{"formula": "lithium triborate (LiB3O5)", "sg": "C222_1, #20", "xc": "r²SCAN", "electronic dielectric permittivity εel (r2SCAN meta-GGA)": 3.01}